{"compound": "aqueous-phase ligand substitution step [Zn(H2O)6]²⁺ + C5H5N ⇄ [Zn(C5H5N)(H2O)5]²⁺ + H2O", "system": "ligand, in any protonation state: pyridine", "method": "ωB97M-V/SMD//B3LYP-D4 with 12 explicit outer waters", "remark": "this method missed its lab check; the method's mean absolute error on like measurements is 1.8 log units", "log10 K_assoc at T = 25 °C": 3.5, "standard Gibbs free energy of reaction at 25 °C [kJ/mol]": -20.0}
{"compound": "In-Ga-Zn oxide (amorphous, 2:1:1 metal atomic ratio)", "system": "O atom (bonded to 4 In; 3.29 Å from the defect) at an O vacancy holding one H (charge -1; as H on metal; the missing O was bonded to 3 In and 1 Ga; nearest metals In at 1.8 Å, In at 2.4 Å, Ga at 2.6 Å, In at 3.5 Å and In at 3.6 Å)", "method": "LAK on r²SCAN geometries", "remark": "such values missed their lab check; a learned potential made the glass; it may ionize in a larger cell; metals trap two of the electrons, and in HSE06 such forms are almost never as stable as charge +1; includes a lasting rearrangement of the glass", "C_Q(¹⁷O) [MHz]": 1.47}
{"compound": "tetragonal (P42/nmc) ZrO2 with Mg on 3.12% of the cation sites and Ta on 6.25% of the cation sites", "system": "stress-free, one quasi-random Zr29Ta2MgO64 cell", "method": "hybrid DFT (HSE06)", "remark": "not checked against measurements", "minimum pseudocubic lattice parameter [Å]": 5.064, "intermediate axis length of the pseudocubic unit cell [Å]": 5.065, "length of the longest pseudocubic cell edge [Å]": 5.207}
{"compound": "L12 Al3Sc Σ5 (210)[001] symmetric tilt boundary with Ag replacing Al", "system": "areal solute density 0.89 atoms/nm²", "method": "LAK + Landauer transport", "remark": "the same calculation in r2SCAN missed its lab check on pure metals' clean boundaries; may not be converged", "excess specific resistance relative to the clean boundary [fΩ m²]": 0.33, "specific resistance (resistance × area) [fΩ m²]": 1.90, "1 − T̄ (T̄ = mean electron transmission probability) [%]": 52.1, "Landauer conductance per unit area [×10¹⁵ S/m²]": 0.2751}
{"compound": "the Σ3 (44-5)/(-2-27)[1-10] asymmetric tilt grain boundary in bcc Mo", "method": "DFT (r2SCAN)", "maximum interstitial hole radius (hole center to nearest nucleus) [Å]": 2.06}
{"compound": "ferroelectric orthorhombic ZrO2", "system": "Cu_Zr", "method": "DD-RSH-CAM", "dNN(Cu–O) at q = +4 [Å]": 1.78, "Cu off-site displacement, q = +4 [Å]": 1.10, "dNN(Cu–O) at q = +3 [Å]": 1.85, "Cu off-site displacement, q = +3 [Å]": 0.96, "dNN(Cu–O) at q = +1 [Å]": 1.88, "Cu off-site displacement, q = +1 [Å]": 0.49}
{"compound": "freestanding (001)-oriented tetragonal HfO2 (P42/nmc) thin film with a thickness of 12 cation layers", "system": "indexed with a = 3.6 Å, b = 3.6 Å, c = 5.2 Å, no adsorbates", "method": "r²SCAN+rVV10", "remark": "not checked against measurements; the k-mesh can miss a band edge", "χ (bulk CBM, two-surface average) [eV]": 3.22}
{"compound": "Ti(CH3CH(CH2)CH3)I3* on Al-terminated Al3Ti(110)", "method": "rev-vdW-DF2", "length of the longest Ti-I bond within the adsorbed species [Å]": 2.95}
{"compound": "OH-terminated amorphous Al2O3 (restructured, HCl uptake of 1.8 molecules nm⁻²)", "system": "1.11 nm^2 surface supercell", "method": "HSE06//r²SCAN+rVV10", "remark": "a rebuilt layer, which a real surface needn't reach; one patch of a glass that a learned potential made", "shift of the vacuum level from the unmodified surface, relative to the potential deep in the slab [eV]": 0.74}
{"compound": "atomic Cl adsorbed on α-quartz SiO2(0001) with 9.7 geminal silanols per nm²", "system": "coverage of 0.70 nm⁻²", "method": "HSE06-D3//r²SCAN+rVV10", "remark": "the same calculation in r2SCAN+rVV10 missed its lab check", "Ead (negative values indicate attraction to the surface) [eV]": -0.32, "adsorption energy using one-half the total energy of free Cl2 as the zero [eV]": 1.00}
{"compound": "bond scission of adsorbed CH3C(CH2)CH3 that gives CH3C(CH2)CH2* and H* on ruthenium (10-11)", "method": "r²SCAN+rVV10//rev-vdW-DF2", "remark": "not checked against measurements", "ΔrE for separately adsorbed species [eV]": -0.77}
{"compound": "adsorbed SiH2Cl on tetragonal MoSi2(112) (Si termination, Si precoverage 16.9 nm⁻²)", "system": "cell cross-section 1.24 nm^2", "method": "r²SCAN+rVV10//rev-vdW-DF2", "remark": "the same calculation in rev-vdW-DF2 missed its lab check on clean surfaces; the surface itself rearranges; the layer rearranges into a lower form than its reference; the layer has a lower arrangement that the search missed", "formation energy taking SiH4(g), HCl(g) and H2(g) as reference states [eV]": -1.82}